DFT results

NaScSnO4 (Pmc21) by hybrid DFT (HSE06) → calculated direct gap Eg^dir 4.66 eV, calculated band-gap energy (incl. SOC) 4.56 eV, density ρ 5.00 g/cm³, decomposition energy (negative if stable) 6 meV/atom
YSc2N3 (No. 164) by r2SCANh → calculated direct gap Eg^dir 1.71 eV, density ρ 4.93 g/cm³, decomposition energy (negative if stable) 56 meV/atom
half-Heusler TiPdSn by hybrid DFT (HSE06) → calculated direct gap Eg^dir 1.67 eV
rhombohedral Bi2Se3 (R-3m) by r2SCAN+rVV10 → calculated direct gap Eg^dir 0.61 eV, calculated band-gap energy (incl. SOC) 0.00 eV [measured: band gap 0.3 eV (rhombohedral, single crystal), band gap 0.27 eV (tetradymite, 298 K)]
ordered Mg0.5Zn0.5S (No. 33) by hybrid DFT (HSE06) → calculated direct gap Eg^dir 4.03 eV
AgMg2InTe4 (I-42m) by r2SCAN+rVV10 → calculated direct gap Eg^dir 1.64 eV
Y3AlS6 (No. 58) by hybrid DFT (HSE06) → calculated direct gap Eg^dir 1.65 eV, calculated band-gap energy (incl. SOC) 1.62 eV
Ba3Al10TiO20 (No. 12) by hybrid DFT (HSE06) → calculated direct gap Eg^dir 5.23 eV
barium metatantalate (No. 162) by hybrid DFT (HSE06) → calculated direct gap Eg^dir 6.12 eV, calculated band-gap energy (incl. SOC) 5.94 eV, density ρ 7.01 g/cm³, decomposition energy (negative if stable) -54 meV/atom [measured: BaTa2O6 (hexagonal, P6/mmm): density 7.65 g/cm³ (experimental density); BaTa2O6 (orthorhombic): band gap 4.1 eV; BaTa2O6 (tetragonal, P4/mbm): band gap 3.8 eV]
ordered ZnTe0.25S0.75 (No. 31) by HSEsol → calculated direct gap Eg^dir 2.81 eV, calculated band-gap energy (incl. SOC) 2.71 eV, density ρ 4.74 g/cm³, decomposition energy (negative if stable) 34 meV/atom
Nd2Te4O11 (C2/c) by hybrid DFT (HSE06) (remark: 4f levels left out) → calculated direct gap Eg^dir 4.92 eV
La2CdO4 (No. 227) by hybrid DFT (HSE06) → calculated direct gap Eg^dir 3.63 eV
Sr3Ga2O6 (No. 139) by hybrid DFT (HSE06) → calculated direct gap Eg^dir 3.55 eV
ZnIn2GeN4 (I-42m) by DFT (r2SCAN) → calculated direct gap Eg^dir 0.77 eV
RbGaI3 (P21/c) by hybrid DFT (HSE06) → calculated direct gap Eg^dir 3.48 eV
ZnInAsTe (No. 160) by hybrid DFT (HSE06) → calculated direct gap Eg^dir 0.94 eV, calculated band-gap energy (incl. SOC) 0.74 eV